Simulation summary

Ni vacancy on Ni/Si-terminated fluorite NiSi2(331), non-reconstructed surface, lowest-γ termination by r²SCAN + transition-state theory with r²SCAN vibrations (remark: this method missed its lab check on pure metals' adatoms; its lowest form is Si vacancy plus Si on Ni's site; a lower path may exist; this ideal face wouldn't be stable in equilibrium) -> log10 of the defect's own diffusion coefficient in cm²/s at 300 °C (along [-110]) -15.2
surface Al vacancy on Al/Ni-terminated NiAl(211) (CsCl structure), ideal truncation of the bulk crystal by PBEsol + transition-state theory with r²SCAN vibrations (remark: the same calculation in r2SCAN missed its lab check on pure metals' adatoms) -> log10 of the defect's own diffusion coefficient in cm²/s at 300 °C (along [01-1]) -12.2, log10 of the surface mass-transport diffusivity δD in cm³/s at 100 °C (along [01-1], stoichiometric crystal) -35.6, log10 of the surface mass-transport diffusivity δD in cm³/s at 300 °C (along [01-1], stoichiometric crystal) -26.6, log10 of the surface mass-transport diffusivity δD in cm³/s at 400 °C (along [01-1], stoichiometric crystal) -24.1
Al3Zr (I4/mmm), Al-Zr divacancy, D023 structure by RPBE + transition-state theory with r²SCAN vibrations (remark: the same calculation in r2SCAN missed its lab check on diffusion in compounds; a lower path may exist) -> log10 of the defect's own diffusion coefficient in cm²/s at 300 °C (in the basal plane) -18.9
surface Ca vacancy on Ca-terminated Al2Ca(311) (C15 structure), non-reconstructed surface, lowest-γ termination by RPBE + transition-state theory with r²SCAN vibrations (remark: the same calculation in r2SCAN missed its lab check on pure metals' adatoms; its lowest form is Al vacancy plus Al on Ca's site; a lower path may exist; this ideal face wouldn't be stable in equilibrium) -> log10 of the defect's own diffusion coefficient in cm²/s at 300 °C (along [0-11]) -11.7, log10 of the surface mass-transport diffusivity δD in cm³/s at 100 °C (along [0-11], stoichiometric crystal) -35.8, log10 of the surface mass-transport diffusivity δD in cm³/s at 300 °C (along [0-11], stoichiometric crystal) -27.1, log10 of the surface mass-transport diffusivity δD in cm³/s at 400 °C (along [0-11], stoichiometric crystal) -24.7
Si adatom on the Si/Ta-terminated (101) surface of CuAl2-type Ta2Si, non-reconstructed surface, lowest-γ termination by r²SCAN + transition-state theory with r²SCAN vibrations (remark: this method missed its lab check on pure metals' adatoms; this ideal face wouldn't be stable in equilibrium; the path runs obliquely to this direction) -> log10 of the defect's own diffusion coefficient in cm²/s at 300 °C (along [-1-11]) -21.3
RhSi (rhodium silicide) (P2_13), V_{Rh} by r²SCAN + transition-state theory with r²SCAN vibrations (remark: this method missed its lab check on diffusion in compounds) -> log10 of the defect's own diffusion coefficient in cm²/s at 300 °C -24.9
single Mo vacancy at the bcc-Mo(110) surface, ideal truncation of the bulk crystal by r²SCAN + transition-state theory with r²SCAN vibrations (remark: this method missed its lab check on pure metals' adatoms) -> log10 of the defect's own diffusion coefficient in cm²/s at 300 °C (along [001]) -13.5, log10 of the surface mass-transport diffusivity δD in cm³/s at 100 °C (along [001]) -47.7, log10 of the surface mass-transport diffusivity δD in cm³/s at 300 °C (along [001]) -34.0, log10 of the surface mass-transport diffusivity δD in cm³/s at 400 °C (along [001]) -30.2
TiSi2 (titanium disilicide) (Cmcm), V_{Ti} by r²SCAN + transition-state theory with r²SCAN vibrations (remark: this method missed its lab check on diffusion in compounds; a lower path may exist) -> log10 of the defect's own diffusion coefficient in cm²/s at 300 °C (along c) -36.8
the Al adatom on Al-terminated fluorite AuAl2(111), ideal cut, lowest-energy termination by PBEsol + transition-state theory with r²SCAN vibrations (remark: the same calculation in r2SCAN missed its lab check on pure metals' adatoms; this ideal face wouldn't be stable in equilibrium) -> log10 of the defect's own diffusion coefficient in cm²/s at 300 °C -8.8
the Sc vacancy on Al/Sc-terminated L12 Al3Sc(211), ideal cut, lowest-energy termination by r²SCAN + transition-state theory with r²SCAN vibrations (remark: this method missed its lab check on pure metals' adatoms) -> log10 of the defect's own diffusion coefficient in cm²/s at 300 °C (along [01-1]) -19.2, log10 of the surface mass-transport diffusivity δD in cm³/s at 100 °C (along [01-1], stoichiometric crystal) -46.0, log10 of the surface mass-transport diffusivity δD in cm³/s at 300 °C (along [01-1], stoichiometric crystal) -32.6, log10 of the surface mass-transport diffusivity δD in cm³/s at 400 °C (along [01-1], stoichiometric crystal) -28.8
ScSi (Cmcm), Sc-Si divacancy by PBEsol + transition-state theory with r²SCAN vibrations (remark: the same calculation in r2SCAN missed its lab check on diffusion in compounds) -> log10 of the defect's own diffusion coefficient in cm²/s at 300 °C (along c) -12.8
ZrSi2 (zirconium disilicide) (Cmcm), Zr_Si-V_Si pair by r²SCAN + transition-state theory with r²SCAN vibrations (remark: this method missed its lab check on diffusion in compounds; a lower path may exist) -> log10 of the defect's own diffusion coefficient in cm²/s at 300 °C (along b) -23.8
CuAl (C2/m), Cu_Al-V_Al pair, unit cell angle β = 125° by r²SCAN + transition-state theory with r²SCAN vibrations (remark: this method missed its lab check on diffusion in compounds; its lowest form is Cu vacancy plus 2 × Cu on Al's site; a lower path may exist) -> log10 of the defect's own diffusion coefficient in cm²/s at 300 °C (along a) -14.1
LuSi (lutetium monosilicide) (Cmcm), V_{Si} by RPBE + transition-state theory with r²SCAN vibrations (remark: the same calculation in r2SCAN missed its lab check on diffusion in compounds) -> log10 of the defect's own diffusion coefficient in cm²/s at 300 °C (along c) -8.8
YSi (yttrium monosilicide) (Cmcm), Y_Si-V_Si pair by PBEsol + transition-state theory with r²SCAN vibrations (remark: the same calculation in r2SCAN missed its lab check on diffusion in compounds) -> log10 of the defect's own diffusion coefficient in cm²/s at 300 °C (along a) -32.0
OsAl (Pm-3m), V_{Os} by r²SCAN + transition-state theory with r²SCAN vibrations (remark: this method missed its lab check on diffusion in compounds; uses lower magnetic states in which it wasn't relaxed) -> log10 of the defect's own diffusion coefficient in cm²/s at 300 °C -27.6
silicon adatom on a (010)-oriented, Si-terminated surface of CrB-structure ZrSi, non-reconstructed surface, lowest-γ termination by RPBE + transition-state theory with r²SCAN vibrations (remark: the same calculation in r2SCAN missed its lab check on pure metals' adatoms) -> log10 of the defect's own diffusion coefficient in cm²/s at 300 °C (along [001]) -9.9, log10 of the surface mass-transport diffusivity δD in cm³/s at 100 °C (along [001], stoichiometric crystal) -28.0, log10 of the surface mass-transport diffusivity δD in cm³/s at 300 °C (along [001], stoichiometric crystal) -21.6, log10 of the surface mass-transport diffusivity δD in cm³/s at 400 °C (along [001], stoichiometric crystal) -19.8
Ta adatom on D0_22 Al3Ta(101) (Al-terminated), non-reconstructed surface, lowest-γ termination by RPBE + transition-state theory with r²SCAN vibrations (remark: the same calculation in r2SCAN missed its lab check on pure metals' adatoms; its lowest form is Ta on Al's site plus Al adatom; a lower path may exist; this ideal face wouldn't be stable in equilibrium) -> log10 of the defect's own diffusion coefficient in cm²/s at 300 °C (across [010]) -21.5, log10 of the surface mass-transport diffusivity δD in cm³/s at 100 °C (across [010], stoichiometric crystal) -42.0, log10 of the surface mass-transport diffusivity δD in cm³/s at 300 °C (across [010], stoichiometric crystal) -31.0, log10 of the surface mass-transport diffusivity δD in cm³/s at 400 °C (across [010], stoichiometric crystal) -27.9
HfSi2 (hafnium disilicide) (Cmcm), V_{Si} by r²SCAN + transition-state theory with r²SCAN vibrations (remark: this method missed its lab check on diffusion in compounds) -> log10 of the defect's own diffusion coefficient in cm²/s at 300 °C (along a) -14.9
NbSi2 (niobium disilicide) (P6_222), V_{Nb} by PBEsol + transition-state theory with r²SCAN vibrations (remark: the same calculation in r2SCAN missed its lab check on diffusion in compounds; a lower path may exist) -> log10 of the defect's own diffusion coefficient in cm²/s at 300 °C (in the basal plane) -42.3
Ru2Al3 (I4/mmm), Ru on Al's site paired with one Al vacancy by r²SCAN + transition-state theory with r²SCAN vibrations (remark: this method missed its lab check on diffusion in compounds; its lowest form is Ru vacancy plus 2 × Ru on Al's site; uses lower magnetic states in which it wasn't relaxed) -> log10 of the defect's own diffusion coefficient in cm²/s at 300 °C (in the basal plane) -12.7
TiSi (Pnma), Si vacancy by RPBE + transition-state theory with r²SCAN vibrations (remark: the same calculation in r2SCAN missed its lab check on diffusion in compounds) -> log10 of the defect's own diffusion coefficient in cm²/s at 300 °C (along c) -24.0
the Ir vacancy on fcc Ir(311), ideal cut by RPBE + transition-state theory with r²SCAN vibrations (remark: the same calculation in r2SCAN missed its lab check on pure metals' adatoms) -> log10 of the defect's own diffusion coefficient in cm²/s at 300 °C (across [0-11]) -16.9, log10 of the surface mass-transport diffusivity δD in cm³/s at 100 °C (across [0-11]) -40.7, log10 of the surface mass-transport diffusivity δD in cm³/s at 300 °C (across [0-11]) -29.4, log10 of the surface mass-transport diffusivity δD in cm³/s at 400 °C (across [0-11]) -26.3
IrSi (iridium monosilicide) (Pnma), V_{Ir} by RPBE + transition-state theory with r²SCAN vibrations (remark: the same calculation in r2SCAN missed its lab check on diffusion in compounds; the perfect crystal would probably distort at 0 K; a lower path may exist; the crystal distorts easily, so it may depend on the cell; an unusually small prefactor, for which the harmonic approximation is untested) -> log10 of the defect's own diffusion coefficient in cm²/s at 300 °C (along c) -27.8